First-principles data

* (2×1)-reconstructed Ge(100) surface with each dimer atom capped by a single H, etch step (*Ge)2(*GeH)Ge• + COF2(g) → (*Ge)2(*GeH)GeF + COF(g) (the dangling bond taking F from COF2), 1.28 nm² supercell: rev-vdW-DF2//r²SCAN+rVV10 (remark: r2SCAN+rVV10 missed its lab check on barriers; semilocal DFT tends to lower or remove radicals' barriers) activation barrier (from the adsorbed state) 1.05 eV, transition-state energy (relative to the separated reactants) 0.85 eV, reverse barrier (from the adsorbed products) 0.62 eV, overall barrier (largest rise from any state to a later one, desorption included) 1.05 eV